Computed values

At the r2SCAN meta-GGA level, Ba2(PO4)I (space group P21/c) shows a hole effective mass along the b axis of 1.3 m_0, a m_h* (∥ c) of 5.7 m_0 and a hole effective mass along a* of 42 m_0.
According to r2SCAN meta-GGA, monoclinic Ag5AuF4 (space group Cm) has an effective hole mass along a direction 2° from the a axis of 1.4 m_0, a hole effective mass along the b axis of 22 m_0 and an effective mass of holes at 2° to the ab-plane normal of 22 m_0.
According to r2SCAN meta-GGA, Ca3Al2TiSi3O13F2 (space group P-1) has an effective hole mass along a direction 12° from the a axis of 5.5 m_0, a hole mass m_h at 25° off the b-axis of 14 m_0 and a hole mass m_h at 9 degrees from [1−11] of 15 m_0.
According to r2SCAN meta-GGA, rhombohedral Li3Y3TiS8 (space group R-3m) has a m_h* (ab plane) of 2.3 m_0 and a m_h* (∥ c) of 0.52 m_0.
At the r²SCAN+rVV10 level, Cs2SiS3 (space group C2/m) shows an a-axis hole mass m_h,a of 3.9 m_0, a hole effective mass along the b axis of 7.0 m_0 and an effective hole mass along the ab-plane normal of 14 m_0.
According to r²SCAN+rVV10, trigonal Cs2O (space group P-3m1) has a m_h* (ab plane) of 2.1 m_0 and a m_h* (∥ c) of 1.3 m_0.
At the r²SCAN+U level, monoclinic NaNi3O6 (space group C2/m) shows an effective hole mass along a direction 13° from the a axis of 7.7 m_0, an effective mass of holes at 13° to the ab-plane normal of 44 m_0 and a hole effective mass along the b axis of 49 m_0.
According to r²SCAN+rVV10, Bi2Se2IBr (space group P3m1) has a m_h* (ab plane) of 1.4 m_0 and a m_h* (∥ c) of 3.4 m_0.
At the r²SCAN+rVV10 level, monoclinic K2TbTmS4 (space group P2/m) shows a hole effective mass along the b axis of 0.61 m_0, an a-axis hole mass m_h,a of 0.61 m_0 and an effective hole mass along the ab-plane normal of 3.7 m_0.
According to r²SCAN+rVV10, orthorhombic NpBr2Cl2 (space group Cmmm) has a m_h* (∥ c) of 1.8 m_0, a hole effective mass along the b axis of 17 m_0 and an a-axis hole mass m_h,a of 19 m_0.
At the r2SCAN meta-GGA level, tetragonal KAcSnO4 (space group I4mm) shows a m_h* (ab plane) of 6.1 m_0 and a m_h* (∥ c) of 1.7 m_0.
According to r2SCAN meta-GGA, triclinic RhSi3As2 (space group P1) has a hole mass m_h at 22 degrees from [111] of 0.36 m_0, a hole mass m_h at 10 degrees from [10−1] of 0.56 m_0 and a hole mass m_h at 18° off the b-axis of 0.84 m_0.
At the r²SCAN+U level, tetragonal SrVO3 (space group P4/mbm) shows a m_h* (ab plane) of 3.0 m_0 and a m_h* (∥ c) of 4.9 m_0.
According to r²SCAN+rVV10, orthorhombic Rb2NaInAs2 (space group Ibam) has an a-axis hole mass m_h,a of 0.52 m_0, a m_h* (∥ c) of 1.5 m_0 and a hole effective mass along the b axis of 8.1 m_0.
According to r2SCAN meta-GGA, NaBa3Eu3Si6O20 (space group Ama2) has an a-axis hole mass m_h,a of 10 m_0 and a m_h* (∥ c) of 44 m_0.
According to r2SCAN meta-GGA, monoclinic LiTlNd2Mo4O16 (space group C2/c) has an a-axis hole mass m_h,a of 1.8 m_0 and a hole effective mass along the b axis of 5.5 m_0.